First-principles data

## H/Si(110) at a coverage of one H on every top-layer Si atom, etch step (*Si)(*SiH)2SiCl + HCl(g) → (*SiH)2SiCl2 + *SiH (HCl breaking the Si-Si back bond), lateral cell size: 1.25 nm²
r²SCAN+rVV10 results
product Si-Cl bond length (new bond): 2.07 Å
product Si-H bond length (new bond): 1.49 Å